Calculated properties

Within r2SCAN+rVV10, the reaction O-H* + HfCp(OMe)3 → O-Hf(C5H5)(OMe)2* + MeOH (HfCp(OMe)3 = (cyclopentadienyl)trimethoxohafnium) at a full inhibitor layer of (dimethylamino)trimethylsilane (bound by SiMe3(NMe2) + H* → SiC3H9* + C2H7N; 2.5 per nm²), less one molecule per cell, on amorphous HfO₂ with 6.7×10¹⁴ OH/cm² (1.19 nm² cell) (remark: one patch of a glass that a learned potential made) is found to have a shorter of the two H-O distances involved in the reaction at the transition state of 1.15 Å, a longer reacting H-O distance at the transition state of 1.27 Å, a shorter of the two Hf-O distances involved in the reaction at the transition state of 2.04 Å and a longer reacting Hf-O distance at the transition state of 2.17 Å.